r2SCAN meta-GGA gives Cr3Ge (Pm-3n) a first-neighbor distance r(Cr–Cr) of 2.34 angstrom and a nearest-neighbour Cr–Ge distance of 2.61 angstrom.